{"formula": "PbAuTeF", "sg": "P4/nmm", "case": "6 GPa", "xc": "TASK", "computed electronic band gap [eV]": 0.74}
{"formula": "Ga₂FeMn", "sg": "P4/mmm", "xc": "DFT-PBEsol", "computed electronic band gap [eV]": 0.00}
{"formula": "W2MoCr", "sg": "Fm-3m", "xc": "PBEsol+DMFT", "computed electronic band gap [eV]": 0.00}
{"formula": "Mo2GaC MAX phase", "sg": "P63/mmc", "xc": "DFT (r2SCAN)", "bulk resistivity at room temperature [μΩ·cm]": 32.2}